compound; functional; remark; adsorption energy (negative values indicate binding) [eV]; formation energy taking HI(g), SiH4(g) and H2(g) as reference states [eV]
SiH2I2 adsorbed on the Si-terminated HfSi(210) surface (b < c < a); r²SCAN+rVV10//rev-vdW-DF2; "the same calculation in rev-vdW-DF2 missed its lab check; some starts fell apart, so it may be short-lived"; -2.14; -3.55